TaSSe in R3m, sheet, 2 layers / DFT (LDA) / density of states within about 0.2 eV of the Fermi level 0.787 states/eV per atom
KTO in #221, N-on-O substitution, substitution level 1/24 / DFT-PBEsol / net spin moment of the cell 0.999 μB / largest spin moment on one atom 0.441 μB
CuY in #221, La-on-Y substitution, with 3.7% lanthanum / DFT-PBEsol / lattice constant a 3.425 Å / mean distance from the doped site to its 8 nearest neighbours 3.040 Å / change in volume per atom 0.178 %
rock-salt SrS in Fm-3m, (001) surface, 12.0 Å film / DFT-r2SCAN / calculated smallest direct gap 2.878 eV; vs experiment: bulk SrS (NaCl type, Fm-3m): smallest direct gap = 4.83 eV (single crystal, 2 K, direct gap at X point)
Co5Fe2 in #12 / PET-OMat-S (machine-learned potential) (remark: without LO-TO splitting) / top optical phonon 275 cm-1
WSeTe in #160, two-dimensional crystal, 1 monolayer / r2SCAN+rVV10 (remark: doubtful: it includes the strain energy of another functional's geometry) / energy of formation -0.23 eV/atom
HfZrS4 in P-3m1, I substituting for S (next to 3 Zr), 1 in 16 / r2SCAN+rVV10 / calculated widest gap near the Fermi level 1.196 eV / calculated gap between filled and empty levels 0.000 eV
Al4B4N4As3P in P-6m2 / PBE+D3(BJ) / volume 14.7 Å³/atom
Janus SnSSe in P3m1, sheet, 2 layers / DFT (LDA) (remark: doubtful) / electron affinity 5.29 eV
MgZnO2 in R-3m / HSE06@PBE / calculated band gap 4.19 eV; vs experiment: Mg0.5Zn0.5O (alloy): band gap = 4.5 eV (film)
CdGeS2 in #6 / DFT-PBEsol / density 5.247 g/cm³ / mean distance to the nearest neighbour 2.506 Å / mean distance from Ge to its 6 nearest neighbours 2.707 Å / mean distance from Cd to its 6 nearest neighbours 2.716 Å
PdBeF6(11-20) slab in #148, d_slab = 12.0 Å / DFT (LDA) / electron affinity 9.29 eV
ordered Hf0.5Ti0.5Ge(010) slab in #38, d_slab = 5.7 Å / MACE-MPA-0 (machine-learned potential) (remark: doubtful) / surface energy 1.59 J/m2
NiPt2Co4 in #12 / optB88-vdW (remark: doubtful: it includes the strain energy of another functional's geometry) / energy of formation 0.02 eV/atom
Pt3SSe3Te2 in P3m1, neutral Se-on-Te antisite (site 2 of 2), 36-atom cell / PBE+D3(BJ) / mean outward shift of the defect site's first shell of neighbours -0.041 Å / largest shift of a host atom 0.094 Å
ruthenium(311) slab in #225, d_slab = 4.6 Å / DFT-PBE / density of states within about 0.2 eV of the Fermi level 1.452 states/eV per atom